DFT results

Crystal & Symmetry & System & Method & Remark & Result \\
\hline
CoNiCuAl$_{3}$ & Cmcm & - & DFT-LDA & - & density of states within about 0.4 eV of the Fermi energy 0.471 states/eV per atom \\
YTi$_{4}$Cu$_{3}$O$_{12}$ & Im$\bar{3}$ & ε_[111] = +0.8%, uniaxial & DFT (PBEsol) & - & density of states within about 0.4 eV of the Fermi energy 0.343 states/eV per atom; max. atomic spin moment m$_{s}$ 0.000 Bohr magnetons \\
Fe$_{2}$IrPd & P4/mmm & (001) plane strained biaxially by +1.6% & revPBE & doubtful: the average over energy may be far from the value at the Fermi level itself, and can even change the other way & density of states within about 0.4 eV of the Fermi energy 0.759 states/eV per atom \\
TaW$_{3}$O$_{8}$ & Pmmm & -2.25% biaxial strain in (100), no Poisson relaxation & revTPSS & - & density of states within about 0.4 eV of the Fermi energy 0.386 states/eV per atom \\
LuBi$_{2}$ & Cmce & - & DFT (PBEsol) & - & density of states within about 0.4 eV of the Fermi energy 0.409 states/eV per atom \\
MnCoNi$_{2}$ & Pmmm & ε_[100] = -0.5%, uniaxial & DFT (PBEsol) & - & density of states within about 0.4 eV of the Fermi energy 1.275 states/eV per atom; max. atomic spin moment m$_{s}$ 2.714 Bohr magnetons; E(ε) − E(0) 0.264 meV atom⁻¹; stress along the uniaxial loading direction (positive for tension) -1.461 GPa \\
NbCr$_{3}$C$_{4}$ & C2/m & ferromagnetically ordered & DFT (PBE) & - & density of states within about 0.4 eV of the Fermi energy 0.660 states/eV per atom; spin polarisation near the Fermi level 33.23 %; max. atomic spin moment m$_{s}$ 1.642 Bohr magnetons \\
NbRu$_{3}$O$_{8}$ & Cmmm & at 2 GPa & DFT (PBEsol) & - & density of states within about 0.4 eV of the Fermi energy 0.528 states/eV per atom \\